1. amorphous InGaZnO4, Zn atom (bonded to 4 O; 3.30 Å from the defect) at an O vacancy (charge 0; the missing O was bonded to 1 In, 1 Ga and 2 Zn; nearest metals Ga at 1.5 Å, Zn at 1.7 Å, In at 2.3 Å, Zn at 2.6 Å and Zn at 3.3 Å): LAK on r2SCAN geometries (remark: such values missed their lab check; a learned potential made the glass) ⁶⁷Zn quadrupolar coupling constant C_Q 18.0 MHz